[vdW-DF2] Ni2HfSi2 (space group I4/mmm, tetragonal), Pb replacing Hf (PbHf), 1/5 substitution: substitution energy = 3.7 eV